First-principles data

With GGA-PBEsol, we obtain for Ni3Co4Ag (space group P3m1, No. 156) an elastic constant C13 of 116.6 GPa, an elastic constant C33 of 373.0 GPa, an elastic constant C44 of 62.40 GPa, a largest spin moment on one atom of 1.715 μB, a Poisson's ratio (Hill average) of 0.320 and a longitudinal speed of sound in a polycrystal of 5.811 km/s. With r²SCAN+D3(BJ), we obtain for La2S2Se (space group R-3m, No. 166) an elastic constant C13 of 12.90 GPa, an elastic constant C33 of 25.72 GPa, an elastic constant C44 of 3.89 GPa and a Poisson's ratio (Hill average) of 0.326. Calculations on Co4Ga3Ge (space group R-3m) with r²SCAN yield an elastic constant C13 of 118.8 GPa, an elastic constant C33 of 328.2 GPa, an elastic constant C44 of 71.62 GPa, a largest spin moment on one atom of 0.740 μB, a Poisson's ratio (Hill average) of 0.312 and a longitudinal speed of sound in a polycrystal of 5.675 km/s. Experiment gives AuSn (P63/mmc) a Poisson's ratio of 0.3 (δ, polycrystal, resonance). Calculations on δ-AuSn (space group P63/mmc, No. 194) with GGA-PBEsol yield an elastic constant C13 of 65.83 GPa, an elastic constant C33 of 168.7 GPa, an elastic constant C44 of 28.15 GPa, a Poisson's ratio (Hill average) of 0.381, a longitudinal speed of sound in a polycrystal of 3.233 km/s and a transverse speed of sound in a polycrystal of 1.417 km/s. With PBEsol+D3(BJ), we obtain for AlNaSe2 (space group P-3m1, No. 164) an elastic constant C13 of 21.15 GPa, an elastic constant C33 of 94.76 GPa, an elastic constant C44 of 28.75 GPa, a Poisson's ratio (Hill average) of 0.231, a longitudinal speed of sound in a polycrystal of 4.888 km/s and a transverse speed of sound in a polycrystal of 2.891 km/s. With DFT-LDA, we obtain for CdPt5Co4 (space group P4/mmm, No. 123) an elastic constant C13 of 192.4 GPa, an elastic constant C33 of 342.8 GPa, an elastic constant C44 of 111.2 GPa, a largest spin moment on one atom of 1.799 μB, an orbital moment of the most magnetic element of 0.081 μB and a Poisson's ratio (Hill average) of 0.315. With GFN1-xTB (tight binding), we obtain for W3MoS7Te (space group P3m1) (remark: doubtful: it relaxed to a cell whose proportions differ from the given one's by over 8%) an elastic constant C13 of 16.27 GPa, an elastic constant C33 of 103.6 GPa, an elastic constant C44 of 13.01 GPa and a Poisson's ratio (Hill average) of 0.254. With GGA-PBEsol, we obtain for NbNO5 (space group P4/nmm) an elastic constant C13 of 79.07 GPa, an elastic constant C44 of 46.57 GPa, a Poisson's ratio (Hill average) of 0.291, a longitudinal speed of sound in a polycrystal of 7.791 km/s, a transverse speed of sound in a polycrystal of 4.228 km/s and an elastic Debye temperature of 639.5 K. With GGA-PBEsol, we obtain for Zn2CdMgS4 (space group I-42m, No. 121) an elastic constant C13 of 59.07 GPa, an elastic constant C33 of 93.08 GPa, an elastic constant C44 of 33.02 GPa, a Poisson's ratio (Hill average) of 0.342, a longitudinal speed of sound in a polycrystal of 5.112 km/s and a transverse speed of sound in a polycrystal of 2.503 km/s. Calculations on ZnMg3STe3 (space group R3m, No. 160) with HSE yield an elastic constant C13 of 27.20 GPa, an elastic constant C33 of 72.33 GPa, an elastic constant C44 of 14.98 GPa, a Poisson's ratio (Hill average) of 0.329, a longitudinal speed of sound in a polycrystal of 4.132 km/s and a transverse speed of sound in a polycrystal of 2.087 km/s. With HSE, we obtain for CdBeGeO4 (space group I-4, No. 82) an elastic constant C13 of 81.07 GPa, an elastic constant C33 of 113.9 GPa, an elastic constant C44 of 60.18 GPa, a Poisson's ratio (Hill average) of 0.295, a longitudinal speed of sound in a polycrystal of 5.933 km/s and a transverse speed of sound in a polycrystal of 3.197 km/s. With HSE, we obtain for RuNiAl2 (space group P4/mmm) an elastic constant C13 of 108.0 GPa, an elastic constant C33 of 363.6 GPa, an elastic constant C44 of 110.6 GPa, a Poisson's ratio (Hill average) of 0.251, a longitudinal speed of sound in a polycrystal of 6.994 km/s and a transverse speed of sound in a polycrystal of 4.035 km/s. Calculations on Ni3Eu2 (space group P-3m1, No. 164) with GGA-PBEsol yield an elastic constant C13 of 11.07 GPa, an elastic constant C33 of 37.13 GPa, an elastic constant C44 of 8.46 GPa, a largest spin moment on one atom of 6.742 μB and a Poisson's ratio (Hill average) of 0.272. With HSE, we obtain for SnSr2Te3 (space group P-3m1, No. 164) an elastic constant C13 of 27.43 GPa, an elastic constant C33 of 58.71 GPa, an elastic constant C44 of 32.03 GPa, a Poisson's ratio (Hill average) of 0.248, a longitudinal speed of sound in a polycrystal of 3.587 km/s and a transverse speed of sound in a polycrystal of 2.078 km/s. With optPBE-vdW, we obtain for VAu (space group P4/mmm) (remark: not the ground state; doubtful) an elastic constant C13 of 158.9 GPa, an elastic constant C33 of 218.2 GPa, an elastic constant C44 of 98.85 GPa, a Poisson's ratio (Hill average) of 0.356, a longitudinal speed of sound in a polycrystal of 4.302 km/s and a transverse speed of sound in a polycrystal of 2.033 km/s. With GGA-PBEsol, we obtain for Ca3SeO6 (space group R-3) an elastic constant C13 of 63.74 GPa, an elastic constant C33 of 211.9 GPa, an elastic constant C44 of 49.73 GPa, a Poisson's ratio (Hill average) of 0.295, a longitudinal speed of sound in a polycrystal of 6.971 km/s and a transverse speed of sound in a polycrystal of 3.757 km/s. With r²SCAN, we obtain for CdTl2SiS4 (space group I-42m, No. 121) an elastic constant C13 of 17.21 GPa, an elastic constant C33 of 99.62 GPa, an elastic constant C44 of 7.20 GPa, a Poisson's ratio (Hill average) of 0.338, a longitudinal speed of sound in a polycrystal of 2.960 km/s and a transverse speed of sound in a polycrystal of 1.464 km/s. Calculations on Zn2SbFe3O8 (space group R-3m, No. 166) with r²SCAN yield an elastic constant C13 of 111.2 GPa, an elastic constant C33 of 311.9 GPa, an elastic constant C44 of 57.94 GPa, a largest spin moment on one atom of 3.733 μB, a Poisson's ratio (Hill average) of 0.350 and a longitudinal speed of sound in a polycrystal of 6.444 km/s. With rev-vdW-DF2, we obtain for Ba2SBr2 (space group R-3m, No. 166) an elastic constant C13 of 11.68 GPa, an elastic constant C33 of 18.67 GPa, an elastic constant C44 of 7.21 GPa and a Poisson's ratio (Hill average) of 0.291. With r²SCAN, we obtain for TiZnGa2 (space group P4/mmm) an elastic constant C13 of 64.98 GPa, an elastic constant C33 of 227.1 GPa, an elastic constant C44 of 69.49 GPa, a Poisson's ratio (Hill average) of 0.233, a longitudinal speed of sound in a polycrystal of 5.553 km/s and a transverse speed of sound in a polycrystal of 3.275 km/s. Calculations on TaZrScO6 (space group P-31c, No. 163) (constrained to the ScTiTaO6 lattice) with r²SCAN yield an elastic constant C13 of 167.2 GPa, an elastic constant C33 of 257.2 GPa, an elastic constant C44 of 116.4 GPa, a Poisson's ratio (Hill average) of 0.319, a longitudinal speed of sound in a polycrystal of 7.460 km/s and a transverse speed of sound in a polycrystal of 3.847 km/s. Calculations on MoCs2I6 (space group P-3m1, No. 164) with GGA-PBEsol yield an elastic constant C13 of 4.01 GPa, an elastic constant C33 of 21.22 GPa, an elastic constant C44 of 2.22 GPa, a largest spin moment on one atom of 1.532 μB, a Poisson's ratio (Hill average) of 0.320 and a longitudinal speed of sound in a polycrystal of 1.878 km/s. With GGA-PBEsol, we obtain for Au2Ta (space group P6/mmm, No. 191) an elastic constant C13 of 110.6 GPa, an elastic constant C33 of 424.6 GPa, an elastic constant C44 of 38.55 GPa, a Poisson's ratio (Hill average) of 0.356, a longitudinal speed of sound in a polycrystal of 4.057 km/s and a transverse speed of sound in a polycrystal of 1.920 km/s. Calculations on CuOsSc2 (space group P4/mmm, No. 123) with GGA-PBEsol yield an elastic constant C13 of 91.55 GPa, an elastic constant C33 of 158.3 GPa, an elastic constant C44 of 64.94 GPa, a Poisson's ratio (Hill average) of 0.300, a longitudinal speed of sound in a polycrystal of 4.834 km/s and a transverse speed of sound in a polycrystal of 2.585 km/s.